Q: What does r²SCAN+rVV10 give for monoclinic P21/c ZrO₂ with 6.25% cation-site Nd doping and 1.56% of O sites vacant for charge compensation (Zr₃₀Nd₂O₆₃ SQS supercell, one configuration, matched to the polar phase's (001) plane at -2% biaxial strain, own lowest-energy orientation)?
A: The ρ is 6.082 g/cc and the effective polar phonon frequency is 354 cm-1.

Task: estimate the r2SCAN result for a regular (non-defect) O atom near the interface of an amorphous Al₂O₃ overlayer on ZnO(112̄0) (5.3 Å into the amorphous Al2O3 from interface 2, total charge +1, reaction: among the atoms of O-H, a step that breaks O-Al, Al-O, Al-O, Al-O and O-H and forms O-H, Al-O, Al-O, Al-O, Al-O and Al-O) (remark: one path at one site in one model; a more direct path may be much lower; HSE06 and r2SCAN have different tops; only H's modes are counted; not checked against measurements).
Answer: ZPE correction to the forward barrier (H) -0.140 eV, zero-point energy of the transition state minus that of the reactant state, with deuterium -0.099 eV, ΔE_ZPE,rev (H) -0.129 eV, zero-point correction to the reverse barrier with deuterium -0.091 eV, ZPE correction to the reaction energy (H) -0.011 eV and difference in zero-point energy between products and reactants, with deuterium -0.008 eV

Q: What does ωB97M-V/SMD//B3LYP-D4 give for aq. HO₂⁻ oxidation of GeH₂(SiH₃)-SiH₃ (Ge-Si bond, cluster model for SiGe) (+1 explicit H2O, [etchant] = 1 M, multi-step oxidation mechanism) (remark: this method missed its lab check; with so few waters the separated reactants lie too high, so the etchant seems too reactive)?
A: The electronic energy of the second transition state relative to the separated reactants (Ge-O forms, Ge-Si breaks and O-O breaks) is -13.5 kJ/mol.

Task: estimate the transition-state theory on RPBE//r²SCAN+rVV10 result for the reaction O-H* + O-AlMe(OiPr)* → (O)2Al(OiPr)* + CH4 (later ligand exchange; following O-H* + AlMe2(OiPr) → O-AlMe(OiPr)* + CH4; the grafted Al is bonded to one O and one OH of the surface) on α-cristobalite SiO2(101) with 4.9 single silanols per nm² (1.63 nm² cell) (remark: r2SCAN+rVV10 missed its lab check on barriers).
Answer: common logarithm of the barrier-crossing rate coefficient in s⁻¹ at 100 °C 3.3, common logarithm of the barrier-crossing rate coefficient in s⁻¹ at 200 °C 5.2, common logarithm of the barrier-crossing rate coefficient in s⁻¹ at 300 °C 6.5 and common logarithm of the barrier-crossing rate coefficient in s⁻¹ at 400 °C 7.4

Task: estimate the r²SCAN on HSE06 geometries result for an Al vacancy complexed with Ga at the Al position (V_Al–Ga_Al) in sapphire (Al₂O₃) (charge 0, spin 3/2, about C1 symmetry, nucleus: Ga with 6 O at 1.87 to 2.06 Å, part of the defect, 2.03 Å from the atom with the most spin) (remark: a state with opposed spins is lower; the ground state is unsure).
Answer: ⁶⁹Ga quadrupole coupling constant 13.1 MHz and net unpaired spin inside the atomic Voronoi polyhedron -0.005 electrons

Q: What does ωB97M(2) with measured sublimation enthalpies and rev-vdW-DF2's formation energy of the solid give for the reaction TiCpCl3(g) + 7 SiH2I2(g) → TiSi2(s) + 7/2 SiI4(g) + 3/2 SiCl2(g) + 5/2 C2H2(g) + 7 H2(g) (remark: the same calculation in ωB97M-V missed its lab check)?
A: The ΔH_rxn(298 K) is 7.12 eV.

Q: What does DD-PBE0 on HSE06 geometries give for a Fe interstitial defect complexed with an Au substitutional (Feᵢ–Au_Si) in Si (charge -1, spin 2, about Cs symmetry, nucleus: Au with 4 Si at 2.32 to 2.44 Å and 1 Fe at 2.53 Å, part of the defect, 2.53 Å from the atom with the most spin) (remark: the ground state is unsure)?
A: The net unpaired spin inside the atomic Voronoi polyhedron is 0.147 electrons.

Q: What does RPBE//rev-vdW-DF2 give for MoF₆ on the Si-terminated (112) surface of tetragonal MoSi₂ bearing 6.5 CH₃ species per nm² (slab area 1.24 × 10⁻¹⁴ cm² per cell) (remark: the same calculation in rev-vdW-DF2 missed its lab check on clean surfaces; the surface itself rearranges; the layer rearranges into a higher form than its reference, and a lower one may exist; a ligand has nearly left the adsorbed molecule; the layer has a lower arrangement that the search missed; may include a further rebuilding of the surface)?
A: The adsorption energy relative to that on the clean surface (positive = destabilized) is 2.10 eV.